{"compound": "Ca2Si", "space_group": "Fm-3m", "system": "(111) surface", "method": "r²SCAN", "surface formation energy [J/m^2]": 0.55}
{"compound": "(11-2)-oriented α-Fe6Ga5 surface", "method": "r²SCAN", "surface formation energy [J/m^2]": 1.68}
{"compound": "β-Sr2SiO4", "space_group": "P21/c", "system": "(010) surface", "method": "r²SCAN", "surface formation energy [J/m^2]": 0.95}
{"compound": "radium copper oxide RaCu2O2", "space_group": "I41/amd", "system": "(103) surface plane", "method": "r²SCAN", "surface formation energy [J/m^2]": 0.66}
{"compound": "Ag6ZnIn2", "space_group": "Cmcm", "system": "(010) surface", "method": "r²SCAN", "surface formation energy [J/m^2]": 0.65}
{"compound": "Au4In3Pb3 intermetallic", "space_group": "P3m1", "system": "(11-20) surface plane", "method": "r²SCAN", "surface formation energy [J/m^2]": 0.60}
{"compound": "strontium bismuth oxide Sr2BiO4", "space_group": "Pbam", "system": "(130) surface plane", "method": "r²SCAN", "surface formation energy [J/m^2]": 0.63}
{"compound": "TaMo4 intermetallic", "space_group": "I4/m", "system": "(121) surface plane", "method": "r²SCAN", "surface formation energy [J/m^2]": 3.33}
{"compound": "Sn3Te", "space_group": "P4/mmm", "system": "(100) surface", "method": "r2SCAN+rVV10", "surface formation energy [J/m^2]": 0.55}
{"compound": "nickel manganese oxide Ni2Mn3O8", "space_group": "P63mc", "system": "(0001) surface plane", "method": "r2SCAN+U+rVV10", "remark": "may be polar", "surface formation energy [J/m^2]": 1.10}
{"compound": "FeIr7 intermetallic", "space_group": "Fm-3m", "system": "(211) surface plane", "method": "r²SCAN", "surface formation energy [J/m^2]": 2.89}
{"compound": "(001)-oriented orthorhombic DyAlO3 surface", "method": "r2SCAN+rVV10", "surface formation energy [J/m^2]": 2.14}
{"compound": "NdCd4O(BO3)3", "space_group": "Cm", "system": "(001) surface", "method": "r²SCAN", "surface formation energy [J/m^2]": 0.90}
{"compound": "Sc3ZrO", "space_group": "R3m", "system": "(01-18) surface", "method": "r²SCAN", "surface formation energy [J/m^2]": 1.22}
{"compound": "BiZr2O2", "space_group": "I4/mmm", "system": "(105) surface", "method": "r2SCAN+rVV10", "surface formation energy [J/m^2]": 1.19}
{"compound": "Nb3Pd intermetallic", "space_group": "Cmmm", "system": "(001) surface plane", "method": "r²SCAN", "surface formation energy [J/m^2]": 1.88}